Simulation summary

According to r2SCAN, the (101) face of tetragonal TaRh (space group P4/mmm) has a surface energy of 2.4 J/m2.